First-principles data

1. MgB2S4 [I4/m]: DFT-r2SCAN mean electron effective mass 0.61 electron masses
2. Li2GeMoN4 [I-4]: DFT (LDA) mean electron effective mass 0.57 electron masses
3. ordered Sc0.4In0.4Ga0.2N [R-3m]: HLE17 mean electron effective mass 0.22 electron masses
4. AgCuGa2S2Te2 [C2]: DFT-r2SCAN mean electron effective mass 0.12 electron masses